When K1 O4 Pa1 V1 (space group Imma, no. 74) is calculated with r²SCAN+U, the magnetic moment is 0.0 μB per atom. We ran r²SCAN+U on Ba1 F7 Mo1 (space group P2₁/m, no. 11) and found that its magnetic moment is 0.1 μB per atom. When Ge2 La6 S14 V1 (space group P3, no. 143) is calculated with r²SCAN, the magnetic moment is 0.0 μB per atom. We ran r²SCAN on Co1 Mg2 Sc3 (space group Cmmm, no. 65) and found that its magnetic moment is 0.0 μB per atom. We ran r²SCAN on Pt1 S2 V1 (space group R3̄m, no. 166) and found that its magnetic moment is 0.0 μB per atom. We ran r²SCAN+U on Fe1 Ga1 Mn1 O4 (space group Imma, no. 74) and found that its magnetic moment is 0.0 μB per atom. When Fe1 Ga1 Mn1 O4 (spinel, Fd-3m) is measured, the saturation moment per atom is 0.119 μB (quenched). We ran r²SCAN on Co3 Ni1 Sc2 (space group R3̄m, no. 166) and found that its magnetic moment is 0.5 μB per atom. When Br7 Ga2 Hg2 (space group Cm, no. 8) is calculated with r²SCAN+rVV10, the magnetic moment is 0.0 μB per atom. When Ga8 Mn4 Sc1 (space group I4/mmm, no. 139) is calculated with r²SCAN, the magnetic moment is 0.8 μB per atom. When Li2LaNpO2Se2 (space group P4mm) is calculated with r²SCAN, the magnetic moment is 0.0 μB per atom. When Ba2 Pd1 Sn1 (space group R3m, no. 160) is calculated with r²SCAN+rVV10, the magnetic moment is 0.1 μB per atom. When VFe3Ga (space group Cmcm) is calculated with r²SCAN, the magnetic moment is 1.2 μB per atom. We ran r²SCAN on Li1 O6 Pt1 Te1 (space group P3̄1c, no. 163) and found that its magnetic moment is 0.1 μB per atom. When Mo1 O6 Ti1 V2 (space group R3, no. 146) is calculated with r²SCAN+U, the magnetic moment is 0.0 μB per atom. We ran r²SCAN on Cu2 F1 O2 (space group I4/mmm, no. 139) and found that its magnetic moment is 0.0 μB per atom. We ran r²SCAN+rVV10 on CuZrF₆·4H₂O (space group P2₁/c, no. 14) and found that its magnetic moment is 0.1 μB per atom. We ran r²SCAN+U on Al1 Bi2 Fe1 O6 (space group R3, no. 146) and found that its magnetic moment is 0.0 μB per atom. We ran r²SCAN on Hf3 Ir3 Ti2 (space group P6₃/mcm, no. 193) and found that its magnetic moment is 0.0 μB per atom. When Rb2 Rh1 Se2 (space group Immm, no. 71) is calculated with r²SCAN+rVV10, the magnetic moment is 0.0 μB per atom. We ran r²SCAN on Y7Pd3 (space group P63mc) and found that its magnetic moment is 0.3 μB per atom. When Mn1 Pa1 Se3 (space group Cmcm, no. 63) is calculated with r²SCAN, the magnetic moment is 0.0 μB per atom. We ran r²SCAN on B2 Ca1 Co1 Fe1 (space group I4̄m2, no. 119) and found that its magnetic moment is 0.0 μB per atom. We ran r²SCAN on Am3 Nb1 O6 (space group P2₁/c, no. 14) and found that its magnetic moment is 0.0 μB per atom. When Tutton's salt Cs₂Fe(SO₄)₂·6H₂O is calculated with r²SCAN+U, the magnetic moment is 0.1 μB per atom. We ran r²SCAN+U on Ba3MnMo2O9 (space group C2) and found that its magnetic moment is 0.2 μB per atom. We ran r²SCAN+U on Ag3 Cl7 Np1 (space group Cm, no. 8) and found that its magnetic moment is 0.0 μB per atom. When Cu3 F10 Fr4 (space group C2/m, no. 12) is calculated with r²SCAN, the magnetic moment is 0.2 μB per atom. When KPuBr5 (space group C2/c) is calculated with r²SCAN+U, the magnetic moment is 0.6 μB per atom. When Fe1 O1 S1 Sn1 (space group P4/nmm, no. 129) is calculated with r²SCAN, the magnetic moment is 0.0 μB per atom. When Co1 Ni2 (space group Immm, no. 71) is calculated with r²SCAN, the magnetic moment is 1.1 μB per atom. We ran r²SCAN on Fe2 Pd1 Zr6 (space group Immm, no. 71) and found that its magnetic moment is 0.1 μB per atom. When Cl6 Mn1 Na2 (space group R3̄, no. 148) is calculated with r²SCAN+U+rVV10, the magnetic moment is 0.3 μB per atom.